DFT (r2SCAN) run on Hf3TiCN3 (P4mm) finished: lattice constant a = 3.179 Å, lattice constant c = 8.966 Å, density = 11.68 g/cm³, mean distance to the nearest neighbour = 2.181 Å